Computed values

Within r²SCAN, the B2 Cu2 S3 Se1(101) surface (No. 5) is found to have a surface energy σ of 0.42 J/m². Within r²SCAN+rVV10, the As3 Cd2 Sb1 Sn2(100) surface (No. 5) is found to have a surface energy σ of 0.66 J/m².